{"compound": "zirconium disilicide", "space_group": "Cmcm", "system": "B hopping between interstitial positions, at rest B takes a site of Si and pushes that atom out", "method": "RPBE on rescaled r2SCAN geometries", "remark": "not checked against measurements; an unconverged hop may be higher", "3D migration energy barrier Em without zero-point correction [eV]": 1.11, "3D diffusion barrier with r2SCAN zero-point correction [eV]": 1.12}
{"compound": "wurtzite AlN", "space_group": "P63mc", "system": "Ga on Al's site next to S on N's site, charge 0, spin 1/2, about Cs symmetry, nucleus: Al with 4 N at 1.86 to 1.91 Å, 3.31 Å from the atom with the most spin", "method": "hybrid DFT (HSE06)", "²⁷Al nuclear quadrupole coupling constant (NQCC) [MHz]": -3.09, "EFG asymmetry parameter η": 0.33, "N↑ − N↓ in the atom's Voronoi cell [electrons]": 0.012, "s-orbital spin population in the atom's PAW sphere [electrons]": 0.004, "p-projected spin magnetization within the atom's PAW sphere [electrons]": 0.003, "d-orbital spin population in the atom's PAW sphere [electrons]": 0.001}
{"compound": "GaAlSb2", "space_group": "P-4m2", "system": "Ru interstitial defect, an ordered alloy", "method": "r2SCAN+rVV10 with HSE06 band edges", "remark": "a lower state may be missing; a charge may not be stable", "maximum stable charge state [e]": 2}
{"compound": "cadmium telluride", "system": "substitutional Ta impurity at the Cd site, net spin 0 μB at charge +3 and 1 μB at charge +2", "method": "HISS", "remark": "such values missed their lab check", "emission linewidth at 0 K for electron capture by the +3 charge state [eV]": 0.16}